| crystal | symmetry | case | theory | remark | result |
|---|---|---|---|---|---|
| cubic cupric chromite | - | +0.75% biaxial strain in the (111) plane | PBE | doubtful | electronic density of states near the Fermi level (within about 0.4 eV) 0.515 states/eV per atom; spin polarization near the Fermi level 98.68 % |
| CsKWF$_6$ (cesium potassium tungsten fluoride) | P4/nmm | - | PBEsol | doubtful | electronic density of states near the Fermi level (within about 0.4 eV) 0.843 states/eV per atom |
| Mn2YGeC | Cmcm | FM state | LDA | - | electronic density of states near the Fermi level (within about 0.4 eV) 0.767 states/eV per atom; spin polarization near the Fermi level -1.52 %; largest on-site spin moment 1.041 μB |
| intermetallic Ag$_7$CuNi$_4$Sn$_4$ | Pm | -1% biaxial strain in the (010) plane | PBE | - | electronic density of states near the Fermi level (within about 0.4 eV) 0.441 states/eV per atom; strain energy 1.349 meV/atom; average of the two in-plane principal stresses (tension taken as positive) -1.205 GPa |
| LiGaIr4O8 | F-43m | on the lattice of LiInIr4O8 | LDA | doubtful | electronic density of states near the Fermi level (within about 0.4 eV) 0.402 states/eV per atom |
| VW$_2$MoS$_8$ (vanadium tungsten molybdenum sulfide) | P3m1 | - | PBE | - | electronic density of states near the Fermi level (within about 0.4 eV) 0.144 states/eV per atom; spin polarization near the Fermi level -25.01 %; largest on-site spin moment 0.983 μB |
| intermetallic LiZn | P4$_2$/mmc | - | PBE | - | electronic density of states near the Fermi level (within about 0.4 eV) 0.306 states/eV per atom |
| TiSi (titanium monosilicide) | Cmcm | - | revTPSS | - | electronic density of states near the Fermi level (within about 0.4 eV) 0.571 states/eV per atom |
| Ti3Mo3Co7 | R3m | +0.75% biaxial strain in the (11-20) plane | LDA | - | electronic density of states near the Fermi level (within about 0.4 eV) 1.405 states/eV per atom |
| HfNbAlC | P63mc | - | r²SCAN | - | electronic density of states near the Fermi level (within about 0.4 eV) 0.301 states/eV per atom |
| TaSiC$_2$ | P3m1 | - | PBEsol | - | electronic density of states near the Fermi level (within about 0.4 eV) 0.315 states/eV per atom |
| rhombohedral boron subnitride B$_{13}$N$_2$ | - | at 16 GPa | r²SCAN | - | electronic density of states near the Fermi level (within about 0.4 eV) 0.171 states/eV per atom |